inward migration of F at the Si-terminated h-MoSi2(10-11) surface, F_ads → F_sub for the weakest-bound of 4 adatoms per cell (5.6 atoms nm⁻²), minimum-energy sites, subsurface site taken within the first 2.15 Å, coadsorbates staying on the surface by rev-vdW-DF2 (remark: not checked against measurements; rough, as the saddle is mainly a motion of other atoms; the saddle leads to a state with another adatom moved) -> ZPE correction to E_a -0.01 eV, attempt frequency at 300 °C 2.5e+12 s⁻¹
inward chlorine diffusion at Al3Ta(110) (Al-terminated), chlorine at 1.4 atoms/nm², surface-to-subsurface, from the lowest-energy surface site to the lowest-energy site 2.15–5 Å deep by rev-vdW-DF2 (remark: not checked against measurements; rough, as the saddle is mainly a motion of other atoms; the saddle leads to a state with a displaced host atom) -> ZPE correction to E_a 0.01 eV